First-principles data

Formula  Case  Method  Remark  Result
wurtzite Zn0.67Mg0.33O with yttrium substituted on 12.5% of cation sites and a compensating cation-vacancy concentration of 6.25% of cation sites  zero stress, single Zn23Mg16Y6O48 SQS, monodomain state  PBEsol  the same calculation in r2SCAN+rVV10 missed its lab check; uncertain, as one strain is very soft  d33 23.4 pm/V; d31 -10.2 pm/V; d15 -13.0 pm/V
Hf0.5Zr0.5O2 in the polar orthorhombic Pca2_1 structure with Gd replacing 12.5% and Ge replacing 6.25% of the cations, charge-balanced by vacancies on 3.12% of the O sites  at zero stress, single quasirandom Hf13Zr13Gd4Ge2O62 supercell without domain walls, tensor axes: 1 long axis, 3 along P (P = 0 in fluorite)  HSE06  not checked against measurements  d33 -0.9 pm/V; d31 -0.1 pm/V; d32 -1.4 pm/V; d15 4.2 pm/V; d24 15.9 pm/V; d33,f (clamped film, along c) -1.48 pm/V
cation-codoped polar orthorhombic ZrO2 containing Y (6.25% of cation sites) and Nb (6.25% of cation sites)  at zero stress, single quasirandom Zr28Y2Nb2O64 supercell without domain walls, tensor axes: 1 long axis, 3 along P (P = 0 in fluorite)  HSE06  not checked against measurements  d33 -1.7 pm/V; d31 -5.7 pm/V; d32 -2.5 pm/V; d15 -4.6 pm/V; d24 8.2 pm/V; d33,f (clamped film, along c) -3.91 pm/V
polar orthorhombic (Pca21) HfO2 with N on 9.38% of the anion sites and compensating vacancies on 4.69% of the O sites  stress-free, Hf32O55N6 cell, single domain, axis 1 the long one and 3 along the polarization as counted from fluorite  LDA  not checked against measurements  d33 0.2 pm/V; d31 0.7 pm/V; d32 -2.1 pm/V; d15 1.7 pm/V; d24 11.0 pm/V; d33,f (clamped film, along c) -0.31 pm/V
cation-codoped polar orthorhombic Hf0.5Zr0.5O2 containing Sc (3.12% of cation sites) and P (3.12% of cation sites)  at zero stress, single quasirandom Hf15Zr15ScPO64 supercell without domain walls, tensor axes: 1 long axis, 3 along P (P = 0 in fluorite)  LDA  not checked against measurements  d33 -2.5 pm/V; d31 -1.7 pm/V; d32 -2.4 pm/V; d15 -1.6 pm/V; d24 8.5 pm/V; d33,f (clamped film, along c) -3.95 pm/V
ZrO2:(Gd,F) in the polar Pca2₁ phase, 12.5% cation-site Gd and 6.25% anion-site F  at zero stress, single quasirandom Zr28Gd4O60F4 supercell without domain walls, tensor axes: 1 long axis, 3 along P (P = 0 in fluorite)  r2SCAN+rVV10  not checked against measurements  d33 -2.5 pm/V; d31 -2.0 pm/V; d32 -2.4 pm/V; d15 -2.3 pm/V; d24 8.6 pm/V; d33,f (clamped film, along c) -4.05 pm/V
wurtzite GaN with Zr on 18.8% of the cation sites and compensating vacancies on 6.25% of the cation sites  stress-free, one quasi-random Ga36Zr9N48 cell, single domain  r2SCAN+rVV10  this method missed its lab check  d33 3.2 pm/V; d31 -1.3 pm/V; d15 -5.4 pm/V; d33,f (clamped film, along c) 2.25 pm/V
wurtzite ZnO with Na on 4.17% of the cation sites and Y on 4.17% of the cation sites  stress-free, one quasi-random Zn44Na2Y2O48 cell, single domain  r2SCAN  the same calculation in r2SCAN+rVV10 missed its lab check  d33 17.4 pm/V; d31 -8.0 pm/V; d15 -13.2 pm/V; d33,f (clamped film, along c) 8.05 pm/V
Hf0.5Zr0.5O2:Sb (Pca2₁, 12.5% cation-site substitution, 3.12% of O sites vacant for charge balance)  at zero stress, single quasirandom Hf14Zr14Sb4O62 supercell without domain walls, tensor axes: 1 long axis, 3 along P (P = 0 in fluorite)  LDA  not checked against measurements; uncertain, as one strain is very soft; functionals disagree widely  d33 -3.3 pm/V
dysprosium-doped wurtzite AlN (8.33% of cation sites)  zero stress, single Al44Dy4N48 SQS, monodomain state  HSE06  the same calculation in r2SCAN+rVV10 missed its lab check  d33 7.3 pm/V; d31 -3.0 pm/V; d15 -3.0 pm/V; d33,f (clamped film, along c) 5.12 pm/V
wurtzite GaN with Zn on 16.7% of the cation sites and Nb on 8.33% of the cation sites  stress-free, one quasi-random Ga36Zn8Nb4N48 cell, single domain  r2SCAN+rVV10  this method missed its lab check  d33 3.8 pm/V; d31 -1.7 pm/V; d15 -3.1 pm/V; d33,f (clamped film, along c) 2.71 pm/V
wurtzite Al0.83Sc0.17N with Lu on 12.5% of the cation sites  stress-free, one quasi-random Al34Sc8Lu6N48 cell, single domain  r2SCAN  the same calculation in r2SCAN+rVV10 missed its lab check  d33 16.4 pm/V; d31 -6.2 pm/V; d15 -2.5 pm/V; d33,f (clamped film, along c) 9.56 pm/V
Si/C co-substituted wurtzite Al0.75Sc0.25N (8.33% of cation sites Si, 8.33% of anion sites C)  zero stress, single Al32Sc12Si4C4N44 SQS, monodomain state  PBEsol  the same calculation in r2SCAN+rVV10 missed its lab check  d33 19.6 pm/V; d31 -6.9 pm/V; d15 -2.5 pm/V; d33,f (clamped film, along c) 11.64 pm/V
(C, O)-codoped wurtzite AlN (4.17% and 4.17% of anion sites, respectively)  no external stress, supercell composition Al48C2N44O2, one polar domain  LDA  the same calculation in r2SCAN+rVV10 missed its lab check  d33 6.7 pm/V; d31 -2.7 pm/V; d15 -3.1 pm/V; d33,f (clamped film, along c) 4.98 pm/V
cation-codoped polar orthorhombic ZrO2 containing Lu (3.12% of cation sites) and Nb (3.12% of cation sites)  at zero stress, single quasirandom Zr30LuNbO64 supercell without domain walls, tensor axes: 1 long axis, 3 along P (P = 0 in fluorite)  PBEsol  not checked against measurements  d33 -2.4 pm/V; d31 -2.8 pm/V; d32 -3.0 pm/V; d15 -3.3 pm/V; d24 9.9 pm/V; d33,f (clamped film, along c) -4.33 pm/V
antimony-doped wurtzite AlN (25% of cation sites)  zero stress, single Al36Sb12N48 SQS, monodomain state  r2SCAN+rVV10  this method missed its lab check  d33 0.0 pm/V; d31 0.8 pm/V; d15 -2.2 pm/V; d33,f (clamped film, along c) 0.57 pm/V
ferroelectric orthorhombic (Pca2_1) HfO2 with 6.25% uncompensated oxygen vacancies (per O site)  σ = 0, Hf32O60 simulation cell, monodomain, direction 1 = longest axis, direction 3 = +P defined from the fluorite structure  r2SCAN  not checked against measurements  d33 -3.9 pm/V; d31 -2.3 pm/V; d32 -1.7 pm/V; d15 -1.8 pm/V; d24 7.2 pm/V; d33,f (clamped film, along c) -5.15 pm/V
wurtzite-structure GaN containing 8.33 at.% calcium and 8.33 at.% titanium relative to total cations  zero stress, single Ga40Ca4Ti4N48 SQS, monodomain state  r2SCAN  the same calculation in r2SCAN+rVV10 missed its lab check  d33 4.9 pm/V; d31 -1.9 pm/V; d15 -3.3 pm/V; d33,f (clamped film, along c) 3.60 pm/V
polar orthorhombic (Pca21) ZrO2 with Ga on 3.12% of the cation sites and Ta on 3.12% of the cation sites  stress-free, one quasi-random Zr30GaTaO64 cell, single domain, axis 1 the long one and 3 along the polarization as counted from fluorite  PBEsol  not checked against measurements  d33 -2.5 pm/V; d31 -3.7 pm/V; d32 -3.1 pm/V; d15 -4.0 pm/V; d24 10.7 pm/V; d33,f (clamped film, along c) -4.58 pm/V
magnesium-doped wurtzite ZnO (58.3% of cation sites)  zero stress, single Mg28Zn20O48 SQS, monodomain state  r2SCAN+rVV10  this method missed its lab check  d33 19.4 pm/V; d31 -8.4 pm/V; d15 -9.2 pm/V; d33,f (clamped film, along c) 9.23 pm/V
polar orthorhombic (Pca21) HfO2 with Yb on 12.5% of the cation sites and compensating vacancies on 3.12% of the O sites  stress-free, one quasi-random Hf28Yb4O62 cell, single domain, axis 1 the long one and 3 along the polarization as counted from fluorite  PBEsol  not checked against measurements  d33 -1.0 pm/V; d31 3.1 pm/V; d32 -3.5 pm/V; d15 5.2 pm/V; d24 9.5 pm/V; d33,f (clamped film, along c) -1.26 pm/V
lutetium-doped wurtzite GaN (41.7% of cation sites)  zero stress, single Ga28Lu20N48 SQS, monodomain state  r2SCAN+rVV10  this method missed its lab check  d33 19.6 pm/V; d31 -8.0 pm/V; d15 -4.1 pm/V; d33,f (clamped film, along c) 9.53 pm/V
HfO2 in the polar orthorhombic Pca2_1 structure with Al replacing 12.5% and Ce replacing 6.25% of the cations, charge-balanced by vacancies on 3.12% of the O sites  at zero stress, single quasirandom Hf26Al4Ce2O62 supercell without domain walls, tensor axes: 1 long axis, 3 along P (P = 0 in fluorite)  PBEsol  not checked against measurements; uncertain, as one strain is very soft  d33 -9.2 pm/V; d31 1.7 pm/V; d32 -2.8 pm/V; d15 1.6 pm/V; d24 15.4 pm/V
wurtzite Zn0.67Mg0.33O with titanium substituted on 2.08% of cation sites and a compensating cation-vacancy concentration of 2.08% of cation sites  zero stress, single Zn30Mg16TiO48 SQS, monodomain state  r2SCAN+rVV10  this method missed its lab check  d33 18.4 pm/V; d31 -7.8 pm/V; d15 -10.6 pm/V; d33,f (clamped film, along c) 8.96 pm/V